DFT results

The (11-20) surface plane of rhombohedral ScVO3 in R-3 was studied in r2SCAN, where its surface energy equals 1.50 J/m².
The (111) surface of CoMnN2 in I-42d was studied in r2SCAN, where its surface energy equals 1.53 J/m².